Simulation summary

crystal & symmetry & functional & result \\
\hline
Cs2GaP3O10 & P21/c & r2SCAN + SOC & spin-orbit-induced spin splitting in the valence band 0.00 meV; valence-band spin-splitting coefficient α 0.00 eV Å; conduction band spin-splitting energy 0.00 meV; spin-splitting parameter α of the conduction band 0.00 eV Å \\
K3Al(PO4)2 & C2/m & r2SCAN + SOC & spin-orbit-induced spin splitting in the valence band 0.00 meV; valence-band spin-splitting coefficient α 0.00 eV Å; conduction band spin-splitting energy 0.00 meV; spin-splitting parameter α of the conduction band 0.00 eV Å \\
C10H22Cl2N2O4 & P-1, triclinic & r2SCAN + SOC & spin-orbit-induced spin splitting in the valence band 0.00 meV; valence-band spin-splitting coefficient α 0.00 eV Å; conduction band spin-splitting energy 0.00 meV; spin-splitting parameter α of the conduction band 0.00 eV Å \\
C16H16F3NO4 & P-1, triclinic & r2SCAN + SOC & spin-orbit-induced spin splitting in the valence band 0.00 meV; valence-band spin-splitting coefficient α 0.00 eV Å; conduction band spin-splitting energy 0.00 meV; spin-splitting parameter α of the conduction band 0.00 eV Å \\
PbHg2F8 & I-42m, tetragonal & r2SCAN + SOC & spin-orbit-induced spin splitting in the valence band 55 meV; conduction band spin-splitting energy 0.00 meV \\
penkvilksite-1M (Na2TiSi4O11·2H2O) & - & r2SCAN + SOC & spin-orbit-induced spin splitting in the valence band 0.00 meV; valence-band spin-splitting coefficient α 0.00 eV Å; conduction band spin-splitting energy 0.00 meV; spin-splitting parameter α of the conduction band 0.00 eV Å \\
K2LaNpO6 & Fm-3m & r2SCAN + SOC & spin-orbit-induced spin splitting in the valence band 0.00 meV; valence-band spin-splitting coefficient α 0.00 eV Å; conduction band spin-splitting energy 0.00 meV; spin-splitting parameter α of the conduction band 0.00 eV Å \\
AgNb(AsO4)2 & P-3m1, trigonal & r2SCAN + SOC & spin-orbit-induced spin splitting in the valence band 0.00 meV; valence-band spin-splitting coefficient α 0.00 eV Å; conduction band spin-splitting energy 0.00 meV; spin-splitting parameter α of the conduction band 0.00 eV Å \\